First-principles data

crystal, symmetry, system, measured, functional, result
1T-hafnium disulfide, "P3̄m1, trigonal", -, bulk modulus 31.9 GPa, PET-MAD-S 1.6+D3(BJ) (machine-learned potential), B0 37 GPa
willemite-II silicon nitride, "I4̄3d, cubic", -, Si3N4 (amorphous): band gap 5.0 eV (298 K), PW91, calculated bandgap energy 4.05 eV
rhombohedral Cs₂HF, "R3̄m, rhombohedral", uniaxially strained by +2.4% along [0001], -, GGA-PBE, a 4.391 Å; cell length c 22.29 Å; ρ 3.826 g/cc; mean distance to the closest neighbouring atom 3.119 Å; minimum distance from F to its nearest neighbors 3.094 Å; longest F bond length in the first coordination shell 3.094 Å
cubic perovskite RbMnF3, Pm-3m, on the lattice of KMnF3, -, HSEsol, magnetic moment per atom 0.00 μ_B/atom